Computed values

DFT-r2SCAN run on BaPtO3 (P63cm) finished: magnetic moment per atom = 0.00 Bohr magnetons per atom
DFT-HSE06 run on scandium orthoniobate (ScNbO₄) (P2₁/c, #14) finished: magnetic moment per atom = 0.00 Bohr magnetons per atom
r2SCAN+rVV10 run on Mg₅Pd₅Sb (R3m, #160) finished: magnetic moment per atom = 0.00 Bohr magnetons per atom
DFT-r2SCAN run on fcc cobalt metal finished: magnetic moment per atom = 1.84 Bohr magnetons per atom; vs lab value: saturation moment per atom 1.7 μB (close-packed cubic)
r2SCAN+rVV10 run on CdMoSeO6 (P21212) finished: magnetic moment per atom = 0.00 Bohr magnetons per atom
DFT-r2SCAN run on HfZr₂O₃ (P3̄1m, #162) finished: magnetic moment per atom = 0.00 Bohr magnetons per atom
DFT-r2SCAN run on Co4RhIr (P4/mmm) finished: magnetic moment per atom = 1.70 Bohr magnetons per atom
HSE06+D3 run on K₂RuO₂ (I4/mmm, #139) finished: magnetic moment per atom = 0.00 Bohr magnetons per atom
HSE06+D3 run on AlNOF₄ (P2₁, #4) finished: magnetic moment per atom = 0.00 Bohr magnetons per atom
DFT-r2SCAN run on Ba4SrRh2Pd2Ge4H5F (Imm2) finished: magnetic moment per atom = 0.00 Bohr magnetons per atom
DFT-r2SCAN run on HfTaN₂ (Pbcm, #57) finished: magnetic moment per atom = 0.00 Bohr magnetons per atom
revTPSS run on Ta₂VSi₆ (C222, #21) finished: magnetic moment per atom = 0.00 Bohr magnetons per atom
DFT-r2SCAN run on Y₂VO₄(AsO₄) (I4̄m2, #119) finished: magnetic moment per atom = 0.00 Bohr magnetons per atom
DFT-r2SCAN run on Co3Ni3CuSi14 (R3) finished: magnetic moment per atom = 0.00 Bohr magnetons per atom
r2SCAN+rVV10 run on Hf₂Au₃ (I4/mmm, #139) finished: magnetic moment per atom = 0.00 Bohr magnetons per atom
r2SCAN+U run on MgGaCrO4 (P4122) finished: magnetic moment per atom = 0.00 Bohr magnetons per atom
DFT-r2SCAN run on Zr₂TiAu₄ (I4mm, #107) finished: magnetic moment per atom = 0.04 Bohr magnetons per atom
DFT-r2SCAN run on Mg₂MnCu₃Sb₃ (Imm2, #44) finished: magnetic moment per atom = 0.00 Bohr magnetons per atom
r2SCAN+rVV10 run on HgAl₂SiAs₄ (I4̄2m, #121) finished: magnetic moment per atom = 0.00 Bohr magnetons per atom
r2SCAN+rVV10 run on Cs₂TlP₇ (Cc, #9) finished: magnetic moment per atom = 0.00 Bohr magnetons per atom
r2SCAN+rVV10 run on As₂TeO₈ (Cc, #9) finished: magnetic moment per atom = 0.00 Bohr magnetons per atom
DFT-PBEsol run on Ca₄La₃Mg₅Ag₆Au₅Te₇ (P4mm, #99) finished: magnetic moment per atom = 0.00 Bohr magnetons per atom
DFT-r2SCAN run on Be₂AlVO₆ (C2, #5) finished: magnetic moment per atom = 0.00 Bohr magnetons per atom
r2SCANh run on LiAlAs2 (P-421m) finished: magnetic moment per atom = 0.00 Bohr magnetons per atom